Pb2SeTe (P4/nmm) was studied in HISS, where its volume equals 31.8 Å³ per atom. Ag₇Sn (No. 225) was studied in N12, where its volume equals 17.8 Å³ per atom. Cd4SSe3 (Pm) (-1.6% biaxial strain in the (001) plane) was studied in PET-OMat-S (machine-learned potential), where its volume equals 28.5 Å³ per atom. MgMnSn (No. 129) was studied in HSE06, where its volume equals 22.1 Å³ per atom. Within PBEsol, YScOSe₂ (No. 129) is found to have a volume of 20.0 Å³ per atom. CaRh₂Zn₂B (No. 123) was studied in TPSS, where its volume equals 15.8 Å³ per atom. EuMn₂P₂ (No. 164) was studied in r2SCAN, where its volume equals 18.2 Å³ per atom. Within r2SCAN, Ag₂In₄Ni₂Bi₃Sb (No. 5) is found to have a volume of 22.4 Å³ per atom. Within r2SCAN, CsKWO₂F₄ (No. 8) (-1.5% biaxial strain in the (001) plane) is found to have a volume of 17.6 Å³ per atom. Within MACE-MPA-0 (machine-learned potential), YLuGe₂O₇ (No. 5) is found to have a volume of 14.1 Å³ per atom. TaNbW₃ (No. 107) was studied in SevenNet-l3i5 (machine-learned potential), where its volume equals 16.8 Å³ per atom. In₃GaSe₃S (No. 8) (+1% uniaxial strain along [001]) was studied in LDA, where its volume equals 26.4 Å³ per atom.